crystal, case, theory, remark, net spin on the atom (in its Voronoi cell) [electrons]
diamond cubic Si, "Sb_Si-Zn_Si complex, charge 0, spin 1/2, about Cs symmetry, nucleus: Si with 4 Si at 2.35 to 2.36 Å, 3.79 Å from the atom with the most spin, mean of 2 alike, the lower in isotropic coupling's size of 2 such", PBEsol on HSE06 geometries, probably depends on the cell's size, 0.013